First-principles data

| compound | functional | remark | result |
|---|---|---|---|
| individual Ir atom on the (111) surface of Cu | transition-state theory on RPBE with r2SCAN+rVV10's prefactor | the same calculation in r2SCAN+rVV10 missed its lab check on barriers | rate per path of hopping in the easiest direction (25 °C) 8e+10 s⁻¹ |
| a single Ru adatom on Ru(0001) with Ir in a quarter of its top layer | transition-state theory on r2SCAN+rVV10 | not checked against measurements; functionals disagree on its spin; the added element's arrangement is assumed | rate per path of hopping in the easiest direction (25 °C) 1.6e+06 s⁻¹; rate per path of hopping in the easiest direction (100 °C) 2.9e+07 s⁻¹; rate per path of hopping in the easiest direction (250 °C) 7.4e+08 s⁻¹; rate per path of hopping in the easiest direction (400 °C) 4.5e+09 s⁻¹ |